Simulation summary

When BaB2SiO6 (R-3) is calculated with vdW-DF-cx (remark: doubtful: it includes the strain energy of another functional's geometry), the formation energy is -2.91 eV per atom.
We ran rSCAN on ordered PbGe0.4Si0.6 (Imm2, No. 44) (remark: doubtful: it includes the strain energy of another functional's geometry) and found that its formation energy is 0.32 eV per atom.
We ran MACE-MPA-0 (machine-learned potential) on Rb2TlPO4 (Imm2, No. 44) and found that its formation energy is -2.07 eV per atom.
When SnSeTe (C2/m) is calculated with rev-vdW-DF2 (remark: doubtful: it includes the strain energy of another functional's geometry), the formation energy is -0.20 eV per atom.
We ran PET-OMat-S (machine-learned potential) on Hg2Zn5S5Te2 (R3m, No. 160) and found that its formation energy is -0.47 eV per atom.
We ran optB86b-vdW on BiHAt2 (P6_3/mmc, No. 194) (remark: doubtful: it includes the strain energy of another functional's geometry) and found that its formation energy is -0.14 eV per atom.
When TiSn3SSe7 (P3m1, No. 156) is calculated with DFT-LDA, the formation energy is -0.54 eV per atom.
When ordered Hf0.5Zr0.5B2 (P6/mmm, No. 191) is calculated with TM, the formation energy is -1.12 eV per atom.
When Cu6Al2B (Fm-3m) is calculated with rev-vdW-DF2 (remark: doubtful: it includes the strain energy of another functional's geometry), the formation energy is 0.06 eV per atom.
When MgSiN2 (Cm, No. 8) is calculated with optB88-vdW (remark: doubtful: it includes the strain energy of another functional's geometry), the formation energy is -1.24 eV per atom.
When V5Ru3 (Cmmm, No. 65) is calculated with HSE06 hybrid DFT, the formation energy is -0.47 eV per atom.
When Zr3Ru (Immm, No. 71) is calculated with PET-OMat-S (machine-learned potential), the formation energy is -0.31 eV per atom.
When Pd4Si (Cmmm) is calculated with HSE06 hybrid DFT, the formation energy is -0.62 eV per atom.
We ran SevenNet-l3i5 (machine-learned potential) on LuAgO2 (P6_3/mmc, No. 194) and found that its formation energy is -2.36 eV per atom.
When Sr2Au (Pnnm, No. 58) is calculated with PET-MAD-S 1.6 (machine-learned potential), the formation energy is -0.55 eV per atom.
We ran DFT (PBEsol) on Ca2PtAu3 (R-3m) and found that its formation energy is -0.71 eV per atom.
We ran r2SCAN+D3(BJ)-ATM on BaSnSb2O8 (P-3m1, No. 164) and found that its formation energy is -1.72 eV per atom.
We ran SOGGA on Ir2Te (P6_3/mmc, No. 194) and found that its formation energy is 0.35 eV per atom.
We ran HSE06 hybrid DFT on W2TiSi2C5 (P3m1, No. 156) and found that its formation energy is 0.24 eV per atom.
When In2Al2NSb3 (P-4m2, No. 115) is calculated with r2SCAN meta-GGA, the formation energy is -0.02 eV per atom.
We ran r2SCAN meta-GGA on MgIn2O4 (P2_1/m, No. 11) and found that its formation energy is -2.01 eV per atom.
We ran DFT-LDA on ZnBiCl (Cmcm) and found that its formation energy is -0.53 eV per atom.
We ran DFT-LDA on CdZn3SSe3 (Cm) and found that its formation energy is -0.60 eV per atom.
When Ti2MoAl (P4_2/mmc, No. 131) is calculated with DFT-LDA, the formation energy is -0.23 eV per atom.